DFT results

Br₃K (Pnma, orthorhombic)
functional: r2SCAN
volume: 33.3 Å³/atom